Au1 Ba1 Ge1 (P6_3/mmc, #194), neutral Ge vacancy, 24-atom supercell, referenced to the pure elements by r2SCAN (remark: doubtful) → E_form 0.93 eV
La9ScSn2 (P4/mmm), neutral La vacancy (site 4 of 4), 24-atom cell, from the pure elements by PET-OMat-S (machine-learned potential) → E_form 1.21 eV
As6 Ca3 Hf1 Sc2 (C2/m, #12), neutral Sc vacancy, 36-atom supercell, referenced to the pure elements by r2SCAN+rVV10 (remark: doubtful: it includes the strain energy of another functional's geometry) → E_form 5.12 eV
As1 Ni1 Sb1 (Pmn2_1, #31), neutral N interstitial, 24-atom supercell, referenced to the pure elements by PBEsol → E_form 2.20 eV
O2 Pd1 Ra1 (Cmcm, #63), neutral Pd vacancy, 32-atom supercell, referenced to the pure elements by LDA (remark: doubtful: it includes the strain energy of another functional's geometry) → E_form 1.04 eV
Al3 As1 P2 (Pm, #6), neutral P-on-Al antisite (site 3 of 6), 48-atom supercell, referenced to the pure elements by PBEsol → E_form 2.84 eV
Mg1 O3 Zn2 (Pmn2_1, #31), neutral Mg-on-Zn antisite (site 2 of 2), 48-atom supercell, referenced to the pure elements by SevenNet-l3i5 (machine-learned potential) → E_form -2.33 eV
Al5 Rh6 Ti1 (Cmmm, #65), neutral Al vacancy (site 3 of 3), 36-atom supercell, referenced to the pure elements by HSE06 (remark: doubtful: it includes the strain energy of another functional's geometry) → E_form 2.05 eV
Al1 Ga1 N2 Ti4 (P-6m2, #187), neutral O interstitial, 32-atom supercell, referenced to the pure elements by PBEsol → E_form -3.21 eV
Cd4 Ge1 O8 Si1 (P2/m, #10), neutral native Ge interstitial, 28-atom supercell, referenced to the pure elements by mBEEF (remark: doubtful: it includes the strain energy of another functional's geometry) → E_form 5.40 eV
As1 Ge3 La2 Pd4 (P4mm, #99), neutral Pd vacancy (next to 2 As and 2 Ge), 30-atom supercell, referenced to the pure elements by PBEsol → E_form 1.21 eV
Cr1 Rh8 (I4/mmm, #139), neutral Cr-on-Rh antisite (next to 2 Cr and 10 Rh), 27-atom simulation cell, Rh-rich chemical potentials by PET-OMat-S (machine-learned potential) (remark: doubtful: the cells may differ in a second way, such as a distortion that only some of them made, so their differences needn't come from the stated change) → E_form 0.30 eV
K2 O6 Sn1 Te1 (R3, #146), neutral O vacancy (site 2 of 2), 30-atom supercell, referenced to the pure elements by HSE06 → E_form 2.87 eV
Cd1 Cu4 Yb1 (F-43m, #216), neutral Cd-on-Yb antisite, 24-atom supercell, referenced to the pure elements by PBEsol → E_form 1.58 eV
Al1 As2 Ga5 N4 (Cm, #8), neutral Ga vacancy (site 3 of 5), 36-atom supercell, referenced to the pure elements by optB88-vdW (remark: doubtful: it includes the strain energy of another functional's geometry) → E_form 2.23 eV
YSc2Al (P4/mmm), neutral Sc-on-Al antisite, 32-atom cell, from the pure elements by r2SCAN+SOC (remark: doubtful: it includes the strain energy of another functional's geometry) → E_form 1.64 eV
Ge1 Mo2 Si7 W2 (P4mm, #99), neutral Mo vacancy (next to 10 Si), 48-atom supercell, referenced to the pure elements by HSE06 (remark: doubtful: it includes the strain energy of another functional's geometry) → E_form 4.65 eV
Sr2Pt4AlSi3 (P-4m2), neutral Pt vacancy (site 3 of 3), 30-atom cell, from the pure elements by r2SCAN+SOC (remark: doubtful: it includes the strain energy of another functional's geometry) → E_form 2.85 eV
Ni1 Si1 Ta1 (P-62m, #189), neutral Ni vacancy, 27-atom supercell, referenced to the pure elements by PBEsol → E_form 2.28 eV
Cs2IrPdO6 (P-3m1), neutral O vacancy, 30-atom cell, from the pure elements by r2SCAN (remark: not the ground state) → E_form 1.70 eV
Hg8STe7 (Fmm2), neutral Hg vacancy (site 1 of 4), 32-atom cell, from the pure elements by r2SCAN → E_form 1.47 eV
ZrS2 (C2/m), neutral S-on-Zr antisite (site 2 of 2), 36-atom cell, S-rich by SevenNet-0 (machine-learned potential) → E_form 1.33 eV
As2 Be1 K4 (R-3m, #166), neutral Be-on-As antisite, 49-atom supercell, referenced to the pure elements by HSE06 (remark: doubtful: it includes the strain energy of another functional's geometry) → E_form 4.77 eV
Hf1 Mo1 Zn1 Zr1 (F-43m, #216), neutral Mo vacancy, 32-atom supercell, referenced to the pure elements by HSE06 (remark: doubtful: it includes the strain energy of another functional's geometry) → E_form 0.81 eV
Ag3 Au1 In2 Ni6 (P3m1, #156), neutral native Au interstitial, 36-atom supercell, referenced to the pure elements by HSE06 (remark: doubtful: it includes the strain energy of another functional's geometry) → E_form -0.62 eV
As3 B6 P1 Sb2 (P3m1, #156), neutral P vacancy, 48-atom supercell, referenced to the pure elements by SevenNet-0 (machine-learned potential) (remark: doubtful: the cell, or its vacuum, may be too small for this result) → E_form 2.85 eV
Al1 Ca2 Ga3 Ir4 (P-4m2, #115), neutral Ca vacancy, 30-atom supercell, referenced to the pure elements by PBEsol → E_form 4.16 eV
Cu2 Pd5 Sb1 (Fmmm, #69), neutral Pd vacancy (site 1 of 3), 32-atom supercell, referenced to the pure elements by PBEsol → E_form 0.66 eV
Al7 As3 P4 (Cm, #8), neutral Al vacancy (site 4 of 7), 42-atom supercell, referenced to the pure elements by optB86b-vdW (remark: doubtful: it includes the strain energy of another functional's geometry) → E_form 5.22 eV
La1 P1 Se1 Sr1 (R3m, #160), neutral P vacancy, 28-atom supercell, referenced to the pure elements by SevenNet-l3i5 (machine-learned potential) → E_form 2.85 eV
B2 Ce1 Rh3 (P6/mmm, #191), neutral Ce vacancy, 36-atom supercell, referenced to the pure elements by PBEsol → E_form 3.30 eV
ordered PtS0.5Se1.5, neutral S-on-Pt antisite (next to 1 S and 5 Se) in a sheet, 24-atom supercell, referenced to the pure elements by MS2 (remark: doubtful: it includes the strain energy of another functional's geometry) → E_form 2.63 eV